DFT results

compound  symmetry  case  functional  remark  result
ordered CdSe₀.₁₂₅Te₀.₈₇₅  Pmm2  -  mBJ  -  electron effective mass 0.15 m0
NiCuZnAl  P4mm  -  r²SCAN  -  a-axis lattice constant 2.892 Å; lattice parameter c 5.807 Å
Mo₃Se₈Ta  Pm  As_Se center (site 7 of 8), As doping level: 12.5%  rVV10  doubtful: the average over energy may be far from the value at the Fermi level itself, and can even change the other way  mean density of states in a window of roughly ±0.4 eV centred on EF 0.470 states/eV per atom
(101̄0)-oriented hexagonal Laves phase Be₂Re surface  -  11.3 Å thick film  HSE  -  WF 4.62 eV
Ta3WRu2  P4/mmm  (101) surface, 9.0 Å film  PET-MAD-S 1.6 (machine-learned potential)  -  surface energy per unit area 3.22 J/m^2
Sr2Pb  Pnma  (001) surface, 20.2 Å film  HSE  -  valence band maximum below the vacuum level 2.63 eV
(010)-oriented strontium peroxide surface  C2/c  7.6 Å thick film  HSE  -  calculated electronic band gap 3.47 eV
(010)-oriented CuGaV₂ surface  P2₁/m  6.2 Å thick film  r²SCAN  -  mean density of states in a window of roughly ±0.2 eV centred on EF 0.751 states/eV per atom